Calculated properties

aqueous reaction between the F⁻ anion and Si(OH)3-CH2SiH3 (a cluster analogue of SiC or SiCO) that breaks the Si–C linkage, 6 extra explicit H2O, [etchant] = 1 M, associative pathway
functional: LC-ωPBE-D3(BJ)/SMD//B3LYP-D4
remark: this method missed its lab check
reactant-complex free energy at 25 °C, referenced to the free reactants: 2.4 kJ mol⁻¹
Gibbs free energy of the first transition state (Si-F bond formation) relative to the separated reactants at 25 °C: 51.9 kJ mol⁻¹
ΔGIM relative to the sum of the isolated reactants (adduct intermediate, T = 25 °C): 40.5 kJ mol⁻¹
free energy of the second transition state (Si–C bond breaking and hydrogen transfer) relative to the isolated reactants at 25 °C: 145.8 kJ mol⁻¹
ΔGPC relative to isolated reactants (T = 25 °C): -59.8 kJ mol⁻¹

the aqueous cleavage of the Ga-As bond of Ga(OH)2(H2O)-AsH2 (a cluster model of GaAs) by acid hydrolysis with H3O⁺, 2 further explicit waters, etchant at 1 mol/L, hydrolysis
functional: r²SCAN-D4/SMD//B3LYP-D4
remark: this method missed its lab check; includes the metal's uptake of water; the metal may hold too few waters
reactant-complex free energy at 25 °C, referenced to the free reactants: -26.4 kJ mol⁻¹
Gibbs energy of the first transition state relative to the separated reactants (3 H transfers, 25 °C): 33.4 kJ/mol
ΔG(intermediate) vs. separated reactants (bond intact, no new ligand on the metal except H2O, 25 °C): 1.3 kJ mol⁻¹
ΔGPC relative to isolated reactants (T = 25 °C): -0.5 kJ mol⁻¹

cleavage of the Ga–N bond by HBr in water for the Ga(OH)2(H2O)-NHGa(OH)2(H2O) cluster model of GaN, microsolvated by 3 additional H2O, c(preassociated etchant) = 1 mol/L, entering ligand first adds to the metal center
functional: ωB97M-V/SMD//B3LYP-D4
remark: this method missed its lab check; includes the metal's uptake of water; the metal may hold too few waters; forms with a further bridge, which can be much lower, were left out
reactant-complex free energy at 25 °C, referenced to the free reactants: -28.0 kJ mol⁻¹
Gibbs free energy of the first transition state (Ga-Br bond formation) relative to the separated reactants at 25 °C: -17.8 kJ mol⁻¹
G(intermediate) − G(separated reactants) at 25 °C (bond intact, new non-aqua ligand on the metal): -46.0 kJ mol⁻¹
Gibbs free energy of TS2 (Ga–N bond cleavage) relative to the separated reactants at 25 °C: 10.8 kJ mol⁻¹
ΔGPC relative to isolated reactants (T = 25 °C): -60.1 kJ mol⁻¹

aqueous cleavage of the Si-O bond of Si(OH)3-OCH3 (a cluster model of deposited SiO2) by acid hydrolysis with H3O⁺, 3 extra explicit H2O, [etchant] = 1 M, associative pathway
functional: PBE0-D3(BJ)/SMD//B3LYP-D4
remark: this method missed its lab check; probably too high, as the hydronium must stay beside the bond
reactant-complex free energy at 25 °C, referenced to the free reactants: 19.0 kJ mol⁻¹
relative Gibbs energy of TS1 (Si-O bond forming and H transfer, 25 °C, separated reactants taken as zero): 67.5 kJ mol⁻¹
ΔGIM relative to the sum of the isolated reactants (adduct intermediate, T = 25 °C): 60.8 kJ mol⁻¹
ΔG‡ of the second TS (Si–O scission with H transfer, 25 °C) measured from the separated reactants: 64.1 kJ mol⁻¹
ΔGPC relative to isolated reactants (T = 25 °C): 19.5 kJ mol⁻¹

Si–N bond cleavage by F⁻ in the silicon nitride cluster model Si(NH2)2(OH)-NH2 in aqueous solution, 3 extra explicit H2O, [etchant] = 1 M, associative pathway
functional: LC-ωPBE-D3(BJ)/SMD//B3LYP-D4
remark: this method missed its lab check
reactant-complex free energy at 25 °C, referenced to the free reactants: 20.0 kJ mol⁻¹
Gibbs free energy of the first transition state (Si-F bond formation) relative to the separated reactants at 25 °C: 65.0 kJ mol⁻¹
free energy of intermediate 1 (adduct) at 25 °C with respect to the separated reactants: 50.0 kJ mol⁻¹
ΔG of TS2 vs. separated reactants (H transfer, 25 °C): 53.3 kJ mol⁻¹
free energy of intermediate 2 (an adduct) with respect to the isolated reactants at 25 °C: 40.0 kJ mol⁻¹
ΔG(isolated reactants → TS3) at 25 °C with Si-N bond breaking and H transfer in TS3: 48.2 kJ mol⁻¹

the aqueous cleavage of the Si-N bond of SiF-NH at a corner of the cage Si4(NH)6, whose other corners bear H (a cluster model of silicon nitride) by HF with H3O⁺, 3 further explicit waters, etchant at 1 mol/L, its parts already together, associative path
functional: r²SCAN-D4/SMD//B3LYP-D4
remark: this method missed its lab check
reactant-complex free energy at 25 °C, referenced to the free reactants: -14.9 kJ mol⁻¹
Gibbs free energy of the first transition state (Si-F bond formation and 2 H transfers) relative to the separated reactants at 25 °C: -4.8 kJ mol⁻¹
ΔGIM relative to the sum of the isolated reactants (adduct intermediate, T = 25 °C): -81.4 kJ mol⁻¹
ΔGPC relative to isolated reactants (T = 25 °C): -164.7 kJ mol⁻¹

the aqueous cleavage of the Si-O bond of Si(OH)3-OSiH3 (a cluster model of SiO2) by HF, 6 further explicit waters, etchant at 1 mol/L, associative path
functional: ωB97M-V/C-PCM//B3LYP-D4
remark: this method missed its lab check
reactant-complex free energy at 25 °C, referenced to the free reactants: 24.6 kJ mol⁻¹
Gibbs free energy of the first transition state (Si-F bond formation) relative to the separated reactants at 25 °C: 67.7 kJ mol⁻¹
free energy of intermediate 1 (adduct) at 25 °C with respect to the separated reactants: 45.8 kJ mol⁻¹
ΔG of TS2 vs. separated reactants (H transfer, 25 °C): 41.5 kJ mol⁻¹
free energy of intermediate 2 (an adduct) with respect to the isolated reactants at 25 °C: 39.4 kJ mol⁻¹
ΔGPC relative to isolated reactants (T = 25 °C): 13.0 kJ mol⁻¹

the aqueous cleavage of the Si-Si bond of Si(OH)2F-SiH3 (a cluster model of silicon) by HF, 3 further explicit waters, etchant at 1 mol/L, associative path
functional: LC-ωPBE-D3(BJ)/SMD//B3LYP-D4
remark: this method missed its lab check
reactant-complex free energy at 25 °C, referenced to the free reactants: 17.5 kJ mol⁻¹
Gibbs free energy of the first transition state (Si-F bond formation and 2 H transfers) relative to the separated reactants at 25 °C: 36.0 kJ mol⁻¹
ΔGIM relative to the sum of the isolated reactants (adduct intermediate, T = 25 °C): 27.2 kJ mol⁻¹
free energy of the second transition state (Si–Si bond breaking, 3 hydrogen transfers) with respect to the isolated reactants at 25 °C: 101.8 kJ mol⁻¹
ΔGPC relative to isolated reactants (T = 25 °C): -100.4 kJ mol⁻¹